Simulation summary

N-decorated O vacancy near the interface of amorphous SiO2 on amorphous InGaZnO4, 0.3 Å into the amorphous SiO2 from interface 1 by HSE06 (remark: one site in one model; a metastable level; includes a wider rearrangement of the stack; this method missed its lab check) -> (+3/+2) charge transition level above the VBM of amorphous InGaZnO4 2.01 eV, (+2/+1) charge transition level above the VBM of amorphous InGaZnO4 1.33 eV, (+1/0) charge transition level above the VBM of amorphous InGaZnO4 2.10 eV, (0/-1) charge transition level above the VBM of amorphous InGaZnO4 2.09 eV
W_Ga near the a-Al2O3/a-InGaZnO4 interface, 0.5 Å into the amorphous InGaZnO4 from interface 1 by HSE06 (remark: one site in one model; one charge is only metastable; includes a wider rearrangement of the stack; this method missed its lab check) -> (+3/+2) charge transition level above the VBM of amorphous InGaZnO4 3.72 eV